{"compound": "baddeleyite-type HfO2", "system": "Si–Cu defect pair (Si_Hf–Cu_i), charge 0, C1 symmetry, local vibrational mode: the highest of 2", "method": "DFT (r2SCAN)", "remark": "its lab check passed, but had no case like this", "harm. freq. [cm⁻¹]": 943, "harmonic frequency with the defect's ²⁸Si replaced by ³⁰Si [cm⁻¹]": 934}